1. B7NP6 in R3, no. 146, same cell size and shape as B7NAs6: DFT-PBEsol computed direct gap Eg,dir 2.515 eV
2. Sn2Ge5Si in P3m1, no. 156, -3% uniaxial strain parallel to [0001]: PET-OMat-S (machine-learned potential) mean atomic volume 26.0 Å3/atom
3. GaAlS2Se in Cm, +1% biaxial strain in the (100) plane: DFT-r2SCAN mean atomic volume 23.5 Å3/atom
4. beryllium sulfide (BeS) in P4_2/mnm, no. 136, +1% strain along [001], no Poisson relaxation: DFT-PBEsol strain energy per atom 0.731 meV atom⁻¹, uniaxial stress σ (positive in tension) 1.898 GPa
5. copper aluminum tin selenide (CuAlSnSe4) in I-4, no. 82, under biaxial strain of -2% in the (001) plane: PET-OMAD-S (machine-learned potential) strain energy per atom 3.119 meV atom⁻¹, avg. in-plane stress (+ = tension) -1.067 GPa
6. Ba2SrV2O8 in R-3m: DFT-HSE06 computed band gap Eg 5.38 eV
7. strontium hafnium fluoride (SrHfF6) in R-3m, no. 166: DFT (LDA) conduction-band effective mass 0.59 m0
8. MgZn3S3Se in Amm2, no. 38: r2SCAN+rVV10 mean atomic volume 20.9 Å3/atom
9. Ba2MgIn3 intermetallic in Cm, no. 8: DFT-r2SCAN DOS near EF (about ±0.2 eV) 0.484 states/eV per atom, directionally averaged bare plasma frequency 2.612 eV, orientation-averaged ρλ product 32.71 10⁻¹⁶ Ω m²
10. NaFeO6Br in P312, on the lattice of NaFeO6I: TASK total magnetic moment per atom 0.40 μ_B/atom
11. Hf3Ti2In intermetallic in Cmmm, no. 65, at a pressure of 6 GPa: DFT-HSE06 computed band gap Eg 0.00 eV
12. NaAg3SiSe4 in P-43m, no. 215: DFT-r2SCAN (remark: without LO-TO splitting) top zone-centre optical mode 372 1/cm
13. MnZnSn intermetallic in P4/nmm, no. 129: SevenNet-0 (machine-learned potential) (remark: not the ground state; without LO-TO splitting) top zone-centre optical mode 198 1/cm
14. In2Ga2SSe3 in Pm, no. 6, under biaxial strain of -3% in the (001) plane: optB86b-vdW computed direct gap Eg,dir 1.234 eV
15. CaCdC2N4 in R-3m, no. 166, superlattice with 2/2 periodicity: optB88-vdW (remark: doubtful: it includes the strain energy of another functional's geometry) E_form -0.60 eV per atom
16. La4Pt2CuAg5 intermetallic in Fmm2, no. 42: DFT-PBEsol E_form -0.44 eV per atom